{"formula": "reaction Ir(C2H4)2(acac)* → Ir(C2H4)(acac)* + C2H4* on Ir(211) precovered with 7.7 O per nm²", "case": "1.82 nm² cell, acac: acetylacetonate", "xc": "optB88-vdW//rev-vdW-DF2", "remark": "the same calculation in rev-vdW-DF2 missed its lab check on clean surfaces' barriers; DFT didn't follow the whole path", "barrier height from the adsorbed reactant to the transition state [eV]": 0.91, "apparent activation energy relative to the gas-phase reactant [eV]": -1.51}
{"formula": "aqueous cleavage of the Si-O bond of Si(CH3)2-O in the ring Si(CH3)2O(SiH2O)3 (a cluster model of a low-k organosilicate) by HF with H3O⁺", "case": "3 additional explicit water molecules, 1 M preassociated etchant, direct pathway without adduct formation", "xc": "ωB97M-V/C-PCM//B3LYP-D4", "remark": "this method missed its lab check; the change with temperature is unreliable", "lg(k/s⁻¹) per bond from Eyring theory at 80 °C and c(preassociated etchant) = 1 mol/L": -3.1}
{"formula": "hydroxylated monoclinic HfO2(-111) slab carrying 2.3 bridging and 2.3 terminal OH groups per square nanometer", "case": "band of the antisymmetric Hf-O stretch of O bonded to two Hf and Mo (one mode per cell) at the reacting site before the step O-MoF5* + H2O → O-MoF4(OH)* + HF (earlier: MoF6 binds at O-H and loses F as HF), cell area 1.3 nm²", "xc": "rev-vdW-DF2", "remark": "not checked against measurements; other bonds also changed, which the equation doesn't show", "infrared intensity per cell for polarization perpendicular to the surface [km/mol]": 6.4}
{"formula": "reaction Ru(C6H6)(chd)* → Ru(cyclo[CH2CHCHCHCHCH])(C6H6)* + H* on Ru(10-15) precovered with 5.9 CO per nm²", "case": "1.69 nm² cell, chd: 1,3-cyclohexadiene", "xc": "rev-vdW-DF2", "remark": "this method missed its lab check on clean surfaces' barriers; an adsorbate's ring lies on the surface, and has nearly left its metal", "barrier height from the adsorbed reactant to the transition state [eV]": 0.50}
{"formula": "hydroxylated α-Al2O3(0001) surface with 5.1 terminal and 5.1 bridging OH groups per nm²", "case": "surface O atom (bonded to 3 Al; 2.5 Å below the adsorbate-free surface's top heavy atom) beside intact adsorbed aniline, adsorbate coverage of 0.73 per nm²", "xc": "PBEsol ΔSCF on r²SCAN+rVV10 geometries", "remark": "at best metastable, as a reacted form is lower; a bond of the surface opens", "O 1s binding energy (referenced to the vacuum level of the adsorbate-free surface, calibrated to one measured line) [eV]": 535.88, "O 1s binding energy shift relative to the substrate peak [eV]": -0.63}
{"formula": "a free-standing (0001) film of 7 cation layers cut from wurtzite (P63mc) GaN", "case": "2×2 cell, with 3 × (OH⁻ added on the positive face and H⁺ added on the negative face), doped with 1 Y for Ga per 35 Å² cell, dopants in the middle layers", "xc": "r²SCAN on r²SCAN+rVV10 geometries", "remark": "not checked against measurements", "solution energy (taking up rock-salt YN and giving off wurtzite GaN) [eV per Y]": 2.044}
{"formula": "a-SiO2 with 2.1 OSiMe3/nm² and 2.1 OH/nm²", "case": "surface C atom (bonded to 3 H, and to O of the adsorbate; 0.1 Å above the adsorbate-free surface's top heavy atom) beside reacted atomic O (turned into CH3O (with CH3 from the slab, on Si)), adsorbate coverage of 0.69 per nm²", "xc": "PBEsol ΔSCF on r²SCAN+rVV10 geometries", "remark": "its lab check passed, but had no case like this; one small patch, and a learned potential made the glass; the surface is metastable, as it has a lower form; other products may be lower", "C 1s binding energy (referenced to the vacuum level of the adsorbate-free surface, calibrated to one measured line) [eV]": 291.18}
{"formula": "an O vacancy holding one H in amorphous In2O3 (in cells of 150 atoms)", "case": "charge -1, with H bonded to In at 1.87 Å, In at 1.97 Å, In at 2.43 Å, and 2.44 Å from the nearest O", "xc": "r2SCAN", "remark": "a learned potential made the glass; this method's wavenumbers just missed their lab check", "highest harmonic wavenumber of H [cm-1]": 1496, "Bader atomic charge of H [e]": -0.48}
{"formula": "fluorinated β-Ga2O3(010), with 2.9 terminal F and 8.7 bridging F per nm²", "case": "etch step *GaF3 + *O + HF(g) + H2O(g) → *GaF3-F + *O-H + H2O(g) (HF splitting its H-F bond over GaF3 and O, with H2O as the proton's relay), 1.37 nm² cell", "xc": "r²SCAN+rVV10", "remark": "the saddle covers only a later part of the step; the surface is metastable, as it has a lower form", "zero-point contribution to the activation barrier measured from the adsorbed reactant [eV]": -0.03, "change in zero-point energy from the separated reactants to the transition state [eV]": 0.15}
{"formula": "N3≡Al• dangling bond near the Si3N4/polar Al0.25Ga0.75N interfaces", "case": "0.7 Å into the Al0.25Ga0.75N from interface 1, the metal face, (0001), of Al0.25Ga0.75N against Si3N4, total charge 0, reaction: Al• + H2 → Al-H + H", "xc": "r²SCAN+rVV10", "remark": "one path at one site in one model; not checked against measurements", "reaction energy referenced to isolated reactants, with the products fully separated [eV]": 1.00}
{"formula": "a-InGaZnO (In:Ga:Zn = 5:1:6)", "case": "O atom (bonded to 2 In and 1 Ga; to 3 In without the defect; 2.90 Å from the defect) at an O vacancy (charge +2; the missing O was bonded to 2 In and 2 Zn; nearest metals Zn at 2.2 Å, In at 2.2 Å, Zn at 2.6 Å, In at 2.6 Å and Ga at 3.3 Å)", "xc": "LAK on r²SCAN geometries", "remark": "such values missed their lab check; a learned potential made the glass", "C_Q (e²qQ/h) of ¹⁷O [MHz]": 5.19}
{"formula": "3-atom Mn cluster on bare NiSi(010) (Pnma setting, b the shortest axis)", "case": "lowest-energy structure found, surface reactions included", "xc": "r²SCAN+rVV10", "remark": "this method missed its lab check; may include a change of the surface itself; it reacts with the surface, and a lower structure may well be missing; its magnetic state differs between methods; the thin slab distorts; the surface is metastable, as it has a lower form", "cluster binding energy per atom vs. separated adatoms on the surface (positive = bound) [eV]": 0.02, "per-atom atomization energy of the supported cluster, to free atoms and the bare surface [eV]": 3.95}
{"formula": "WSe2", "case": "W PKA, 2H polytype, 6-fold Se-coordinated, 150-atom supercell at 0 K, r2SCAN+rVV10 lattice constants, recoil along [-0.32 1 -0.68 -0.47], 16° from the nearest bond direction, impact parameter 0.7 Å to the Se atom 2.4 Å ahead, single trajectory at a 29.7 eV recoil", "xc": "r²SCAN molecular dynamics", "potential energy increase ΔU with respect to the ideal lattice after 9.15 fs [eV]": 3.40, "potential energy increase ΔU with respect to the ideal lattice after 13.53 fs [eV]": 7.34, "potential energy increase ΔU with respect to the ideal lattice after 18.46 fs [eV]": 10.98, "potential energy increase ΔU with respect to the ideal lattice after 28.35 fs [eV]": 8.33, "potential energy increase ΔU with respect to the ideal lattice after 41.4 fs [eV]": 9.34, "potential energy increase ΔU with respect to the ideal lattice after 62.58 fs [eV]": 13.95}
{"formula": "InAl3P4", "sg": "P-43m", "case": "interstitial N, an ordered alloy", "xc": "DD-RSH-CAM", "remark": "a lower state may be missing; this method missed its lab check on levels", "emission bandwidth at 300 K for hole capture by a center of charge -1 [eV]": 0.46}
{"formula": "BF3 adsorbed on bare GaN(10-10)", "case": "coverage 1.01 per nm², intact", "xc": "ωB97M-V//r²SCAN+rVV10", "remark": "not checked against measurements; partly dissociated, with a bond stretched by over 18%", "binding energy to the surface (negative if bound) [eV]": -2.18}
{"formula": "a-In-Zn-O (cation ratio In:Zn = 1:3)", "case": "O atom (bonded to 1 In and 2 Zn; to 1 In and 3 Zn without the defect; 2.91 Å from the defect) at interstitial H (charge -1; as a hydroxyl; nearest metals Zn at 2.2 Å, Zn at 2.4 Å, Zn at 2.5 Å, Zn at 2.5 Å and Zn at 2.6 Å)", "xc": "HSE06 on r²SCAN geometries", "remark": "such values missed their lab check; a learned potential made the glass; it may ionize in a larger cell; metals trap two of the electrons, and in HSE06 such forms are almost never as stable as charge +1", "C_Q (e²qQ/h) of ¹⁷O [MHz]": 5.47}